First-principles data

LDA gives BiAsS3 in Pmn21, no. 31 (remark: doubtful: it includes the strain energy of another functional's geometry) a mixing energy relative to As2S3 and Bi2S3 in the Pnma structure of 49.28 meV/atom.